a polar o-phase (Pca21) ZrO2 (001) layer between two grounded Co-terminated CoSi2 (001) contacts (single-domain film of 8 cation layers, abrupt interfaces, fluorite CoSi2 coherently strained to the film, cubic fluorite as the polarization reference) was studied in self-consistent HSE06 on r2SCAN+rVV10 geometries (remark: the same calculation in HSE06 missed its lab check; sensitive to the k-mesh; a hybrid is unreliable in the metal), where its p-type SBH (polarization into the interface) equals 2.19 eV.